{"formula": "Y2InPb3", "sg": "Cmmm", "xc": "DFT (r2SCAN)", "lead 6s occupation number per atom": 1.6, "normalized first moment of the occupied Pb 6s projected density of states about E_F [eV]": -8.67, "lead 6p occupation number per atom": 2.6, "normalized first moment of the occupied Pb 6p projected density of states about E_F [eV]": -2.47}
{"formula": "CdCoTeO₆", "sg": "P3̄1c", "xc": "r²SCAN+U", "tellurium 5p occupation number per atom": 1.2, "occupied Te 5p band center relative to the valence band maximum [eV]": -5.29, "oxygen 2p occupation number per atom": 5.0, "occupied O 2p band center relative to the valence band maximum [eV]": -2.67}